Crystal; Space group; System; Theory; Volume [Å³ per atom]
Ir3 Ru3 V2; P-6m2; -; r2SCAN; 13.6
Ba3 La1 O16 Y8; Pmn21; -; r2SCAN; 15.3
Bi3 La2 Ni1 S1 Y2; R3m; -; r2SCAN+rVV10; 27.9
Al23 S23 Te13 V1; P1; -; r2SCAN; 26.2
Cu3 Ga5 S6 Sb2; I-43m; -; r2SCAN; 21.0
Ag3 Ti1; I4/mmm; no spin; r2SCAN; 16.9
Ir4 Si9; I4/m; -; r2SCAN; 15.3
Gd2 Hf1 Mg1 O6; P21/c; -; r2SCANh; 12.3